| formula | case | theory | remark | isotropic ²⁵Mg hyperfine coupling a [MHz] | axial ²⁵Mg hyperfine coupling b (A∥ = a + 2b) [MHz] |
|---|---|---|---|---|---|
| MgO | Ga on the Mg site adjacent to H in an interstitial position (Ga_{Mg}–H_{i}), charge +1, spin 1/2, about C4v symmetry, nucleus: Mg with 6 O at 2.04 to 2.20 Å and 1 H at 2.28 Å, 2.28 Å from the atom with the most spin, mean of 4 alike | HSE06 | this charge is never the stable one; the isotropic part lacks core polarization | 0.53 | -0.15 |